First-principles data

| Crystal | Space group | Functional | Result |
|---|---|---|---|
| Hf2Mn | C2/m | DFT-r2SCAN | mean Bader basin volume (Hf) 19.5 Å³; mean Bader basin volume (Mn) 20.3 Å³ |
| CoFe5Rh2 | I4/mmm | DFT-r2SCAN | mean Bader basin volume (Fe) 11.0 Å³; mean Bader basin volume (Co) 12.2 Å³; mean Bader basin volume (Rh) 16.2 Å³ |
| F8K3Li2Zn | C2/m | DFT-r2SCAN | mean Bader basin volume (K) 18.9 Å³; mean Bader basin volume (Li) 2.8 Å³; mean Bader basin volume (Zn) 8.4 Å³; mean Bader basin volume (F) 15.7 Å³ |
| CN4Y5 | R-3m | DFT-r2SCAN | mean Bader basin volume (Y) 13.2 Å³; mean Bader basin volume (C) 18.9 Å³; mean Bader basin volume (N) 16.4 Å³ |
| ZrNb2Ge | Cmcm | DFT-r2SCAN | mean Bader basin volume (Zr) 16.0 Å³; mean Bader basin volume (Nb) 17.5 Å³; mean Bader basin volume (Ge) 23.1 Å³ |
| F7Mn6O5 | P1 | r2SCAN+U | mean Bader basin volume (Mn) 8.3 Å³; mean Bader basin volume (O) 13.3 Å³; mean Bader basin volume (F) 12.4 Å³ |
| Al2O6Sb | P42/mnm | DFT-r2SCAN | mean Bader basin volume (Al) 3.2 Å³; mean Bader basin volume (Sb) 8.7 Å³; mean Bader basin volume (O) 12.3 Å³ |
| Heusler MgYZn2 | - | DFT-r2SCAN | mean Bader basin volume (Y) 16.6 Å³; mean Bader basin volume (Mg) 6.8 Å³; mean Bader basin volume (Zn) 27.4 Å³ |
| CaGaLaPt | Amm2 | DFT-r2SCAN | mean Bader basin volume (Ca) 15.2 Å³; mean Bader basin volume (La) 24.6 Å³; mean Bader basin volume (Pt) 33.4 Å³; mean Bader basin volume (Ga) 29.2 Å³ |
| Ra2SSe | R-3m | r2SCAN+rVV10 | mean Bader basin volume (Ra) 32.9 Å³; mean Bader basin volume (Se) 44.4 Å³; mean Bader basin volume (S) 39.7 Å³ |
| Fe3La4NiO12 | P-1 | r2SCAN+U | mean Bader basin volume (La) 17.4 Å³; mean Bader basin volume (Ni) 8.0 Å³; mean Bader basin volume (Fe) 7.1 Å³; mean Bader basin volume (O) 11.8 Å³ |
| Cs2K3CuSb2 | R-3m | r2SCAN+rVV10 | mean Bader basin volume (Cs) 38.7 Å³; mean Bader basin volume (K) 25.1 Å³; mean Bader basin volume (Cu) 23.5 Å³; mean Bader basin volume (Sb) 62.7 Å³ |
| AgF6HfNa | P-31c | DFT-r2SCAN | mean Bader basin volume (Na) 8.2 Å³; mean Bader basin volume (Ag) 21.1 Å³; mean Bader basin volume (Hf) 9.8 Å³; mean Bader basin volume (F) 16.5 Å³ |
| CsNiSe3U | Cmcm | r2SCAN+rVV10 | mean Bader basin volume (Cs) 36.3 Å³; mean Bader basin volume (Ni) 14.3 Å³; mean Bader basin volume (U) 20.1 Å³; mean Bader basin volume (Se) 32.8 Å³ |
| F12Mg3NaRb4 | Im-3m | DFT-r2SCAN | mean Bader basin volume (Rb) 22.2 Å³; mean Bader basin volume (Na) 7.4 Å³; mean Bader basin volume (Mg) 4.6 Å³; mean Bader basin volume (F) 14.6 Å³ |
| Ba3Rh7Zn2 | R-3m | DFT-r2SCAN | mean Bader basin volume (Ba) 22.0 Å³; mean Bader basin volume (Rh) 19.4 Å³; mean Bader basin volume (Zn) 13.2 Å³ |